Calculated properties

PBEsol predicts that CaSr3Sb8 [Cm] has a bulk modulus of 37 GPa.

r²SCAN gives Mg7CaO8 [P3m1] a bulk modulus of 110 GPa.

PBEsol gives La3Sb2Te [P-3m1] a bulk modulus of 59 GPa.

MACE-MPA-0 (machine-learned potential) gives Co4Ru2ScZrC2 [I4/mmm] a bulk modulus of 182 GPa.

SevenNet-l3i5 (machine-learned potential) predicts that In3ScSe6 [R3] has a bulk modulus of 55 GPa.

HSE06 gives La2CuZnN [P4/mmm] a bulk modulus of 80 GPa.

PBEsol gives Rb3ClI2 [P-3m1] a bulk modulus of 12 GPa.

HSE06 gives Al4Ga2ZnLa [P4/mmm] a bulk modulus of 74 GPa.

PET-OMat-S (machine-learned potential) gives AlZn2Rh [I-4m2] a bulk modulus of 131 GPa.

SevenNet-0 (machine-learned potential) gives PdHfGe2 [P4/mmm] a bulk modulus of 114 GPa.

PBEsol predicts that Nb3ZrCN3 [Amm2] has a bulk modulus of 296 GPa.

MACE-MPA-0+D3(BJ) (machine-learned potential) predicts that BiScCa2O6 [R-3] has a bulk modulus of 135 GPa.

PBEsol predicts that Rh3Nb2Mg [P4/mmm] has a bulk modulus of 180 GPa.

PET-MAD-S 1.6 (machine-learned potential) predicts that Cd3ZnSe4 [P-4m2] has a bulk modulus of 51 GPa.

EAM (force field) predicts that Ni2PdCo [R3m] has a bulk modulus of 151 GPa.

MACE-MPA-0 (machine-learned potential) predicts that AgCo3Mo2 [P-6m2] has a bulk modulus of 178 GPa.